DFT results

Eu$_{2}$VO$_{4}$ (space group I4/mmm) by r2SCAN (remark: the magnetic order is undecided) → largest local moment 6.47 μ_B, magnetic polarization J 0.00 T, magnitude of the spin polarization at the Fermi level 0.00 %, energy of the lowest non-ferromagnetic order relative to the ferromagnetic state -1 meV per magnetic atom
Sc$_{8}$Si$_{7}$O$_{24}$(AsO$_{4}$) (space group Cm) by r2SCAN0 (remark: the magnetic order is undecided) → largest local moment 0.21 μ_B, magnetic polarization J 0.02 T
Sr$_{7}$GaTi$_{6}$Ir$_{2}$O$_{24}$ (space group P1) by r2SCAN → largest local moment 0.28 μ_B, magnetic polarization J 0.00 T, energy of the lowest non-ferromagnetic order relative to the ferromagnetic state -15 meV per magnetic atom
Ag$_{3}$CuTa$_{8}$F$_{48}$ (space group P$\bar{1}$) by r2SCAN+D4 (remark: the magnetic order is undecided) → largest local moment 0.80 μ_B, magnetic polarization J 0.05 T
FePd$_{7}$ (space group I4/mmm) by r2SCAN → largest local moment 3.58 μ_B, magnetic polarization J 0.57 T, magnitude of the spin polarization at the Fermi level 59 %, energy of the lowest non-ferromagnetic order relative to the ferromagnetic state 47 meV per magnetic atom
ThCoGe (space group Pnma) by r2SCAN → largest local moment 1.20 μ_B, magnetic polarization J 0.19 T, magnitude of the spin polarization at the Fermi level 19 %, energy of the lowest non-ferromagnetic order relative to the ferromagnetic state 8 meV per magnetic atom
Lu12CoTa3O28 (space group P1) by r2SCAN (remark: the magnetic order is undecided) → largest local moment 1.24 μ_B, magnetic polarization J 0.00 T
Sr$_{11}$Mg$_{2}$Si$_{10}$ (space group C2/m) by r2SCAN (remark: the magnetic order is undecided) → largest local moment 0.11 μ_B, magnetic polarization J 0.02 T, magnitude of the spin polarization at the Fermi level 22 %
Sr$_{7}$CoRh$_{8}$Te$_{8}$O$_{48}$ (space group P1) by HSE06 (remark: the magnetic order is undecided) → largest local moment 2.57 μ_B, magnetic polarization J 0.13 T, energy of the lowest non-ferromagnetic order relative to the ferromagnetic state -1 meV per magnetic atom
Mg$_{2}$ScCr$_{3}$S$_{8}$ (space group R$\bar{3}$m) by r2SCAN → largest local moment 2.79 μ_B, magnetic polarization J 0.00 T, energy of the lowest non-ferromagnetic order relative to the ferromagnetic state -2 meV per magnetic atom
ZrMnPd$_{6}$ (space group Fm$\bar{3}$m) by r2SCAN → largest local moment 4.26 μ_B, magnetic polarization J 0.00 T, magnitude of the spin polarization at the Fermi level 0.00 %, energy of the lowest non-ferromagnetic order relative to the ferromagnetic state -12 meV per magnetic atom
Mn$_{2}$NbS$_{6}$ (space group C2/m) by r2SCAN+rVV10 (remark: the magnetic order is undecided) → largest local moment 2.67 μ_B, magnetic polarization J 0.00 T, magnitude of the spin polarization at the Fermi level 0.00 %, energy of the lowest non-ferromagnetic order relative to the ferromagnetic state -1 meV per magnetic atom
Gd$_{3}$Hg$_{5}$ (space group Cmcm) by r2SCAN (remark: the magnetic order is undecided) → largest local moment 7.24 μ_B, magnetic polarization J 0.00 T, magnitude of the spin polarization at the Fermi level 0.00 %, energy of the lowest non-ferromagnetic order relative to the ferromagnetic state -28 meV per magnetic atom
In8(BF6)(AsF6)7 (space group R-3) by r2SCAN (remark: the magnetic order is undecided) → largest local moment 0.07 μ_B, magnetic polarization J 0.03 T, magnitude of the spin polarization at the Fermi level 100 %
SrCa$_{7}$V$_{8}$O$_{16}$ (space group C2) by r2SCAN → largest local moment 2.14 μ_B, magnetic polarization J 0.00 T, energy of the lowest non-ferromagnetic order relative to the ferromagnetic state -168 meV per magnetic atom
Fe$_{3}$Rh$_{4}$Ge (space group P4/mmm) by r2SCAN (remark: the magnetic order is undecided) → largest local moment 3.47 μ_B, magnetic polarization J 0.43 T, magnitude of the spin polarization at the Fermi level 37 %, energy of the lowest non-ferromagnetic order relative to the ferromagnetic state -1 meV per magnetic atom
Sc2Te (space group P4/nmm) by r2SCAN (remark: the magnetic order is undecided) → largest local moment 0.47 μ_B, magnetic polarization J 0.00 T, magnitude of the spin polarization at the Fermi level 0.00 %, energy of the lowest non-ferromagnetic order relative to the ferromagnetic state -3.6 meV per magnetic atom
ReBe$_{16}$Sn$_{15}$As$_{32}$ (space group P$\bar{4}$) by r2SCAN (remark: the magnetic order is undecided) → largest local moment 0.55 μ_B, magnetic polarization J 0.01 T, energy of the lowest non-ferromagnetic order relative to the ferromagnetic state -1 meV per magnetic atom
Sc10In3Te3 (space group P-62m) by r2SCAN → largest local moment 0.24 μ_B, magnetic polarization J 0.00 T, magnitude of the spin polarization at the Fermi level 0.00 %, energy of the lowest non-ferromagnetic order relative to the ferromagnetic state -5 meV per magnetic atom
Ba$_{2}$Rh$_{3}$ (space group P$\bar{3}$m1) by r2SCAN → largest local moment 0.41 μ_B, magnetic polarization J 0.13 T, magnitude of the spin polarization at the Fermi level 60 %, energy of the lowest non-ferromagnetic order relative to the ferromagnetic state 7 meV per magnetic atom
Zn$_{4}$Fe$_{4}$Rh$_{3}$VO$_{16}$ (space group C2/m) by HSE06 → largest local moment 4.05 μ_B, magnetic polarization J 0.08 T, energy of the lowest non-ferromagnetic order relative to the ferromagnetic state -22 meV per magnetic atom
CoTi7V16O32 (space group I-42m) by r2SCAN+U (remark: the magnetic order is undecided) → largest local moment 2.47 μ_B, magnetic polarization J 0.06 T, magnitude of the spin polarization at the Fermi level 0.00 %, energy of the lowest non-ferromagnetic order relative to the ferromagnetic state -172 meV per magnetic atom
Zr$_{3}$CoN (space group Cmcm) by r2SCAN (remark: the magnetic order is undecided) → largest local moment 1.13 μ_B, magnetic polarization J 0.11 T, magnitude of the spin polarization at the Fermi level 7 %, energy of the lowest non-ferromagnetic order relative to the ferromagnetic state 3 meV per magnetic atom
Bi7FeAl8(BO3)16 (space group C2) by r2SCAN (remark: the magnetic order is undecided) → largest local moment 3.69 μ_B, magnetic polarization J 0.05 T, energy of the lowest non-ferromagnetic order relative to the ferromagnetic state 0.0 meV per magnetic atom
Ag$_{18}$MnN$_{6}$Se$_{5}$O$_{18}$ (space group P1) by r2SCAN (remark: the magnetic order is undecided) → largest local moment 1.06 μ_B, magnetic polarization J 0.02 T, energy of the lowest non-ferromagnetic order relative to the ferromagnetic state 0.0 meV per magnetic atom
Cr$_{2}$UO$_{6}$ (space group P$\bar{3}$1m) by r2SCAN+rVV10 → largest local moment 2.28 μ_B, magnetic polarization J 0.00 T, energy of the lowest non-ferromagnetic order relative to the ferromagnetic state -52 meV per magnetic atom
Sr2NiTaO6 (space group I4/m) by r2SCAN → largest local moment 0.92 μ_B, magnetic polarization J 0.10 T, magnitude of the spin polarization at the Fermi level 100 %, energy of the lowest non-ferromagnetic order relative to the ferromagnetic state 5 meV per magnetic atom
Ca$_{16}$MnZr$_{15}$O$_{48}$ (space group P$\bar{1}$) by r2SCAN0 (remark: the magnetic order is undecided) → largest local moment 2.73 μ_B, magnetic polarization J 0.03 T
Ho$_{2}$GaSi (space group P2$_{1}$/m) by r2SCAN (remark: 4f moments left out; the magnetic order is undecided) → largest local moment 0.06 μ_B, magnetic polarization J 0.04 T, magnitude of the spin polarization at the Fermi level 9 %
CsGdSiS$_{4}$ (space group P2$_{1}$2$_{1}$2$_{1}$) by r2SCAN (remark: the magnetic order is undecided) → largest local moment 6.98 μ_B, magnetic polarization J 0.00 T, energy of the lowest non-ferromagnetic order relative to the ferromagnetic state 0.0 meV per magnetic atom
CaMn$_{4}$Si$_{2}$ (space group P4$_{2}$/mnm) by r2SCAN → largest local moment 3.61 μ_B, magnetic polarization J 0.00 T, magnitude of the spin polarization at the Fermi level 0.00 %, energy of the lowest non-ferromagnetic order relative to the ferromagnetic state -219 meV per magnetic atom
Ba$_{2}$FeZr$_{3}$F$_{20}$ (space group P1) by r2SCAN (remark: the magnetic order is undecided) → largest local moment 3.06 μ_B, magnetic polarization J 0.11 T, energy of the lowest non-ferromagnetic order relative to the ferromagnetic state 0.0 meV per magnetic atom